Calculated properties

monoclinic Tl3Pu2TiTe6 (C2/m) by r²SCAN+rVV10 shifted to the HSE06 gap => refractive index at 589 nm (at 13° from a) 3.01, refractive index at 589 nm (along b) 3.33, refractive index at 589 nm (at 31° from c) 3.60
BiFeO3 (R3m) by r²SCAN+U => mean Bader charge (Bi) 1.91 e, mean Bader charge (Fe) 1.91 e, mean Bader charge (O) -1.27 e